Q: What does SCAN+rVV10 give for Cs₂RbTlCl₄ in I4/mmm (uniaxial strain ε = -1% along [001])?
A: The computed smallest direct gap is 4.242 eV.